Simulation summary

## MgZnTe2 (Cm)
HSE06@PBE results
theoretical E_g: 2.41 eV

## MgIn2HfO6 (P-3m1, no. 164), +2.25% [11-20] uniaxial strain, lateral dimensions fixed
DFT-r2SCAN results
theoretical E_g: 1.87 eV

## ZrHfO4 (P-4m2, no. 115), -1% equibiaxial strain in (001)
GW (G0W0@PBE) results
theoretical E_g: 5.95 eV

## Ag2S (disilver sulfide) (Cmcm, no. 63), -2.4% equibiaxial strain in (100)
PBE0 results
theoretical E_g: 1.97 eV
expt.: unstrained Ag2S (α): band gap = 1.0 eV (approximate)

## Ba2InPO6 (P4/mmm, no. 123)
WC results
theoretical E_g: 0.17 eV

## AgInI2 (I4/mcm), +2% biaxial strain in the (110) plane
DFT-r2SCAN results
theoretical E_g: 1.22 eV

## RuIr (P4/mmm, no. 123)
MS2 results
theoretical E_g: 0.00 eV

## Fe6CoPdNi2 (P4mm), +3% uniaxial strain along [100], other dimensions held
DFT-PBEsol results
theoretical E_g: 0.00 eV